Within DFT (r2SCAN), a nearest-neighbor H_i–Cl_O pair in cuprite (Cu2O) (charge -2, C1 symmetry) (remark: the structure may be metastable in r2SCAN) is found to have a bond length H-Cu (the shortest at the defect) of 1.546 Å and a net spin moment of 0 μB.